{"compound": "CdPbSSe", "space_group": "P2/m, no. 10", "method": "PET-OMAD-S (machine-learned potential)", "ΔE_f [eV per atom]": -0.46}